- W3Mo2Te6S4 (No. 1): r2SCAN net spin moment 0.0 μ_B/atom
- Sc2Si4O11 (No. 5): r2SCAN net spin moment 0.0 μ_B/atom
- LiGeAsO5 (P-1): r2SCAN net spin moment 0.0 μ_B/atom
- Li4Mg2GaAl (P-4m2): r2SCAN net spin moment 0.0 μ_B/atom
- Na2ZnSnSe4 (No. 121): r2SCAN net spin moment 0.0 μ_B/atom
- ordered Sc1.5Al0.5N (No. 194): r2SCAN net spin moment 0.0 μ_B/atom
- TiPdAs (No. 189): r2SCAN+rVV10 net spin moment 0.0 μ_B/atom
- cadmium metatantalate (CdTa2O6) (No. 146): r2SCANh net spin moment 0.0 μ_B/atom
- Sc2TaC2 (No. 164): r2SCAN+D4 net spin moment 0.0 μ_B/atom
- osmium disilicide (OsSi2) (No. 123): r2SCAN+rVV10 net spin moment 0.0 μ_B/atom
- In3Ta2O6 (No. 193): r2SCAN+rVV10 net spin moment 0.0 μ_B/atom
- Fe5Co5Al6Si4 (I-4): r2SCAN net spin moment 0.0 μ_B/atom
- TiB2O5 (No. 160): r2SCAN+U net spin moment 0.0 μ_B/atom
- PtTe8 (Fmmm): r2SCAN+rVV10 net spin moment 0.0 μ_B/atom
- SrYMgCoO6 (Pc): r2SCAN (remark: the magnetic order is undecided) net spin moment 0.2 μ_B/atom
- NiBeSi (No. 62): r2SCAN net spin moment 0.0 μ_B/atom
- Ag2Cd2GaAlTe3Se3 (P1): r2SCAN net spin moment 0.0 μ_B/atom
- Tc5Si3 (No. 123): r2SCAN net spin moment 0.0 μ_B/atom
- Nb2CS2 (No. 156): HSE06+D3 net spin moment 0.0 μ_B/atom
- Ba3Si4H2 (No. 15): r2SCAN net spin moment 0.0 μ_B/atom
- BaY3Te4 (No. 166): r2SCAN+rVV10 net spin moment 0.0 μ_B/atom
- LiHoS2 (P-421m): r2SCAN+rVV10 (remark: 4f moments left out) net spin moment 0.0 μ_B/atom
- Zr4TiTe4 (I4/m): vdW-DF-cx net spin moment 0.0 μ_B/atom
- La2AgAuO6 (P2/c): r2SCAN net spin moment 0.0 μ_B/atom